Task: estimate the DFT-PBEsol result for GaAl2N3 (space group I4/mmm) (-0.75% (100) biaxial strain).
Answer: average volume per atom 8.6 Å³ per atom

Q: What does DFT-PBEsol give for VMoC (space group P3m1)?
A: The ab-plane electron-phonon resistivity at 300 K is 12.29 μΩ-cm, the phonon-induced electrical resistivity in the c direction at 300 K is 9.257 μΩ-cm, the λ is 0.293 and the mean free path le of conduction electrons at 300 K is 8.971 nm.